We ran ωB97M-V//ωB97X-D3(BJ) on the gas-phase dissociation TiF3(NH3)⁺ → TiF2(NH3) + F⁺ (remark: not checked against measurements) and found that its dissociation energy at 0 K is 16.22 eV.
We ran ωB97M-V//ωB97X-D3(BJ) on the gas-phase dissociation SnHEt⁻ → SnH + C2H5⁻ (remark: not checked against measurements) and found that its dissociation energy at 0 K is 3.30 eV.
We ran ωB97M-V//ωB97X-D3(BJ) on the SF5⁺ + Br dissociation pathway of isolated SF5Br⁺ (remark: not checked against measurements) and found that its dissociation energy at 0 K is 0.46 eV.
When the Mo(CO) + NO⁺ product channel in the gas-phase dissociation of Mo(CO)(NO)⁺ is calculated with ωB97M-V//ωB97X-D3(BJ) (remark: not checked against measurements; unsure, as CCSD(T) disagrees; spin-contaminated), the dissociation energy at 0 K is 5.01 eV.
When the TaCl2Br⁺ + Cl dissociation pathway of isolated TaCl3Br⁺ is calculated with ωB97M-V//ωB97X-D3(BJ) (remark: not checked against measurements), the dissociation energy at 0 K is 4.70 eV.
We ran ωB97M-V//ωB97X-D3(BJ) on anion dissociation (InHF⁻ → InH⁻ + F, gas phase) (remark: not checked against measurements) and found that its dissociation energy at 0 K is 5.32 eV.
We ran ωB97M-V//ωB97X-D3(BJ) on the gas-phase dissociation Ir(O2CH)2⁺ → Ir(O2CH)⁺ + O2CH (remark: not checked against measurements) and found that its dissociation energy at 0 K is 4.37 eV.
We ran ωB97M-V//ωB97X-D3(BJ) on FeBr⁻(g) → Fe⁻(g) + Br(g) (remark: not checked against measurements; unsure, as CCSD(T) disagrees; includes a large, rough spin-orbit shift) and found that its dissociation energy at 0 K is 4.37 eV.
When the gas-phase dissociation CFCl2I⁺ → CFCl2⁺ + I is calculated with ωB97M-V//ωB97X-D3(BJ) (remark: not checked against measurements), the dissociation energy at 0 K is 0.03 eV.
When the gas-phase dissociation TiF4(NCMe)⁻ (in loosely held pieces) → TiF3(NCMe) + F⁻ (NCMe: acetonitrile) is calculated with ωB97M-V//ωB97X-D3(BJ) (remark: not checked against measurements), the dissociation energy at 0 K is 3.65 eV.
When the gas-phase dissociation BF3(py)⁻ → BF2(py) + F⁻ (py: pyridine) is calculated with ωB97M-V//ωB97X-D3(BJ) (remark: not checked against measurements), the dissociation energy at 0 K is 3.35 eV.
When the gas-phase dissociation AuMe(CO)⁻ → Au(CO)⁻ + CH3 is calculated with ωB97M-V//ωB97X-D3(BJ) (remark: not checked against measurements), the dissociation energy at 0 K is 2.09 eV.
When the gas-phase dissociation SbCl2(NMe2)⁻ → SbCl(NMe2)⁻ + Cl is calculated with ωB97M-V//ωB97X-D3(BJ) (remark: not checked against measurements), the dissociation energy at 0 K is 3.39 eV.
When the reaction HC3N⁺(g) → C2H⁺(g) + CN(g) (parent molecule: cyanoacetylene) is calculated with ωB97M-V//ωB97X-D3(BJ) (remark: not checked against measurements), the dissociation energy at 0 K is 6.95 eV.
When the gas-phase dissociation Ir(Me-amd)(C2H4)2⁻ → Ir(C2H4)2⁻ + Me-amd (Me-amd: N,N'-dimethylacetamidinato) is calculated with ωB97M-V//ωB97X-D3(BJ) (remark: not checked against measurements), the dissociation energy at 0 K is 2.74 eV.
We ran ωB97M-V//ωB97X-D3(BJ) on the reaction Mg(CF3)Cl⁺(g) → MgCl⁺(g) + CF3(g) (remark: not checked against measurements) and found that its dissociation energy at 0 K is 0.53 eV.